r2SCAN run on amorphous phase of InGaZnO4 (270 K/ps quench), Ga atom (bonded to 5 O; 3.61 Å from the defect) at an O vacancy holding two H (charge 0; as two H on metals; the missing O was bonded to 3 Zn; nearest metals Zn at 1.6 Å, Zn at 2.1 Å, Zn at 2.3 Å, Zn at 3.1 Å and In at 3.7 Å) (remark: not checked against measurements; a learned potential made the glass; with the core hole its sign may differ) finished: initial-state Ga 1s core-level shift (CLS) from the mean Ga binding energy in the defect-free film = 0.11 eV, change in the atom's initial-state Ga 1s binding energy on introducing the defect = 0.03 eV
r2SCAN run on amorphous In-Ga-Zn oxide (In:Ga:Zn = 1:3:2), Ga atom (bonded to 4 O; 3.68 Å from the defect) at interstitial H (charge -1; as H on metal; nearest metals Ga at 1.6 Å, Ga at 2.5 Å, Zn at 2.8 Å, Zn at 2.9 Å and Zn at 3.4 Å) (remark: not checked against measurements; a learned potential made the glass; usually not the lowest form at this charge; includes a lasting rearrangement of the glass; without the cell's charged background, about 0.2 eV higher per unit of positive charge; with the core hole its sign may differ) finished: initial-state Ga 1s core-level shift (CLS) from the mean Ga binding energy in the defect-free film = -0.43 eV, change in the atom's initial-state Ga 1s binding energy on introducing the defect = -0.18 eV
r2SCAN run on amorphous In-Ga-Zn oxide (In:Ga:Zn = 2:1:1), Ga atom (bonded to 4 O; 3.54 Å from the defect) at an O vacancy (charge +2; the missing O was bonded to 2 In and 2 Zn; nearest metals Zn at 1.8 Å, Zn at 2.1 Å, In at 2.3 Å, In at 2.7 Å and Ga at 3.3 Å) (remark: not checked against measurements; a learned potential made the glass; includes a lasting rearrangement of the glass; without the cell's charged background, about 0.2 eV higher per unit of positive charge; with the core hole its sign may differ) finished: initial-state Ga 1s core-level shift (CLS) from the mean Ga binding energy in the defect-free film = 0.01 eV, change in the atom's initial-state Ga 1s binding energy on introducing the defect = -0.10 eV
r2SCAN run on amorphous Ga2O3, Ga atom (bonded to 4 O; 3.12 Å from the defect) at an O vacancy holding one H (charge +1; as H on metal; the missing O was bonded to 3 Ga; nearest metals Ga at 1.7 Å, Ga at 2.0 Å, Ga at 2.0 Å, Ga at 2.9 Å and Ga at 3.1 Å) (remark: not checked against measurements; a learned potential made the glass; without the cell's charged background, about 0.2 eV higher per unit of positive charge; with the core hole its sign may differ) finished: initial-state Ga 1s core-level shift (CLS) from the mean Ga binding energy in the defect-free film = 0.49 eV, change in the atom's initial-state Ga 1s binding energy on introducing the defect = 0.04 eV
r2SCAN run on amorphous In-Ga-Zn oxide (In:Ga:Zn = 3:1:1), Ga atom (bonded to 4 O; 3.59 Å from the defect) at an O vacancy (charge 0; the missing O was bonded to 2 In and 2 Zn; nearest metals In at 1.7 Å, Zn at 2.1 Å, In at 2.2 Å, Zn at 2.6 Å and Ga at 3.2 Å) (remark: not checked against measurements; a learned potential made the glass; with the core hole its sign may differ) finished: initial-state Ga 1s core-level shift (CLS) from the mean Ga binding energy in the defect-free film = 0.16 eV, change in the atom's initial-state Ga 1s binding energy on introducing the defect = 0.06 eV
r2SCAN run on amorphous In-Ga-Zn oxide (In:Ga:Zn = 3:1:2), Ga atom (bonded to 5 O; to 4 O without the defect; 3.05 Å from the defect) at an O vacancy holding one H (charge +1; as H on metal; the missing O was bonded to 2 In, 1 Ga and 1 Zn; nearest metals In at 2.0 Å, In at 2.2 Å, Ga at 2.3 Å, Zn at 2.9 Å and Ga at 3.3 Å) (remark: not checked against measurements; a learned potential made the glass; without the cell's charged background, about 0.2 eV higher per unit of positive charge; with the core hole its sign may differ) finished: initial-state Ga 1s core-level shift (CLS) from the mean Ga binding energy in the defect-free film = 0.28 eV, change in the atom's initial-state Ga 1s binding energy on introducing the defect = -0.06 eV
r2SCAN run on amorphous oxide of In and Ga in the atomic ratio 1:1, Ga atom (bonded to 5 O; 3.24 Å from the defect) at an O vacancy holding one H (charge +1; as H on metal; the missing O was bonded to 3 In and 1 Ga; nearest metals Ga at 1.8 Å, In at 2.3 Å, In at 2.4 Å, Ga at 3.2 Å and In at 3.3 Å) (remark: not checked against measurements; a learned potential made the glass; without the cell's charged background, about 0.2 eV higher per unit of positive charge; with the core hole its sign may differ) finished: initial-state Ga 1s core-level shift (CLS) from the mean Ga binding energy in the defect-free film = 0.32 eV, change in the atom's initial-state Ga 1s binding energy on introducing the defect = 0.10 eV
r2SCAN run on amorphous 2:3:1 indium-gallium-zinc oxide, Ga atom (bonded to 5 O; 2.85 Å from the defect) at an O vacancy holding one H (charge -1; as H on metal; the missing O was bonded to 1 In and 2 Ga; nearest metals Ga at 1.8 Å, Ga at 1.8 Å, In at 2.1 Å, Ga at 3.6 Å and Ga at 3.6 Å) (remark: not checked against measurements; a learned potential made the glass; it may ionize in a larger cell; metals trap two of the electrons, and in HSE06 such forms are almost never as stable as charge +1; without the cell's charged background, about 0.2 eV higher per unit of positive charge; with the core hole its sign may differ) finished: initial-state Ga 1s core-level shift (CLS) from the mean Ga binding energy in the defect-free film = 0.06 eV, change in the atom's initial-state Ga 1s binding energy on introducing the defect = 0.08 eV
r2SCAN run on amorphous oxide of In and Ga in the atomic ratio 3:1, Ga atom (bonded to 4 O; 2.73 Å from the defect) at an O vacancy (charge 0; the missing O was bonded to 1 In and 2 Ga; nearest metals Ga at 1.5 Å, In at 1.9 Å, Ga at 2.4 Å, Ga at 2.7 Å and Ga at 3.5 Å) (remark: not checked against measurements; a learned potential made the glass; with the core hole its sign may differ) finished: initial-state Ga 1s core-level shift (CLS) from the mean Ga binding energy in the defect-free film = -0.10 eV, change in the atom's initial-state Ga 1s binding energy on introducing the defect = 0.12 eV